First-principles data

HSE06 hybrid DFT run on cubic TiSrO₃ (Pm3̄m), argon interstitial defect (remark: the guest may have taken a host atom's site) finished: shortest Ar–Ti bond length, q = 0 = 2.43 Å